First-principles data

With DFT-r2SCAN, we obtain for a Zn atom (bonded to 5 O at 2.05 to 2.22 Å) in amorphous InGaZnO4 (defect-free, quenched sample 6) (remark: such values missed their lab check; a learned potential made the glass) a ⁶⁷Zn quadrupolar coupling constant C_Q of 15.6 MHz and an asymmetry η_Q of the quadrupole coupling tensor of 0.45.